At the HSE06 hybrid DFT level, zinc-blende AlSb shows an isotropic aggregate VP of 4.875 km/s, an aggregate shear-wave velocity VS of 2.790 km/s and a θD from the mean sound velocity of 299.2 K. As measured, it has a longitudinal speed of sound of 4.91 km/s, a transverse speed of sound of 2.84 km/s and a Debye temperature of 292 K (zincblende, 300 K).

According to DFT (PBEsol), a Vac_Al[0] center in TiGaAl [I4₁/amd, No. 141] (24-atom cell) has a mean density of states in a window of roughly ±0.4 eV centred on EF of 0.511 states/eV per atom.

According to HISS, a (10-10) slab of Zr₃Ir₂RhGa₃ [P-62m, No. 189] (12.4 Å film) has a calculated VBM–CBM gap of 0.00 eV.

At the r2SCAN+SOC level, Ba₃TaSn₂O₉ [P4/mmm, No. 123] shows a mean density of states in a window of roughly ±0.4 eV centred on EF of 0.105 states/eV per atom.

According to MACE-MPA-0 (machine-learned potential), Sr3CaZn2 [P4mm] has a shear modulus (VRH average) of 13.91 GPa, a Hill Young's modulus EH of 34.33 GPa, a c11 of 45.88 GPa, a c12 of 8.99 GPa, a c13 of 12.37 GPa and a c33 of 34.91 GPa.

At the PET-OMAD-S (machine-learned potential) level, the (10-10) surface of Sc6IrSb2 [P-62m] (13.2 Å film) shows a surface energy per unit area of 1.07 J/m².

According to MS-PBEl, an isolated sheet of TaNi₂S₃ [P2₁/m, No. 11] (1 layer) has a mean density of states in a window of roughly ±0.2 eV centred on EF of 0.724 states/eV per atom.

According to r2SCAN meta-GGA, a Ge_Ga center (site 2 of 2) in In₃Ga₂Al₃N₈ [Cmm2, No. 35] (1 in 4) has a unit-cell edge length a of 6.554 angstrom, a b-axis length of 6.586 angstrom, a length of lattice vector c of 9.277 angstrom, a ⟨dNN⟩ (dopant site, 4-fold coordination) of 1.893 angstrom and a relative change in volume per atom of 0.494 %.